Simulation summary

Calculations on CaZnAl [Imm2] with PBEsol yield a B0 of 54 GPa.
Calculations on monoclinic Zn2HgTe3 [Cc, no. 9] with PBEsol yield a B0 of 47 GPa.
Calculations on rhombohedral ZnMgSeTe [R3m, no. 160] with PET-MAD-S 1.6 (machine-learned potential) yield a B0 of 47 GPa.
Calculations on monoclinic Hg2Cu4Si2Te3S5 [Pm, no. 6] with PET-MAD-S 1.6+D3(BJ) (machine-learned potential) yield a B0 of 64 GPa.